DFT results

compound  system  functional  remark  initial-state O 1s core-level shift (CLS) from the mean O binding energy in the defect-free film [eV]  O 1s binding energy shift without final-state effects, relative to the same atom in the absence of the defect [eV]
amorphous InGaZnO4 of low density (4.75 g/cm³)  O atom (bonded to 2 In and 2 Zn; 2.51 Å from the defect) at an O vacancy holding two H (charge +2; as one H on metal and a hydroxyl; the missing O was bonded to 1 In and 3 Zn; nearest metals Zn at 1.9 Å, In at 1.9 Å, Zn at 2.0 Å, Zn at 3.1 Å and Zn at 3.2 Å)  DFT-r2SCAN  not checked against measurements; a learned potential made the glass; without the cell's charged background, about 0.2 eV higher per unit of positive charge; with the core hole its sign may differ  0.07  0.29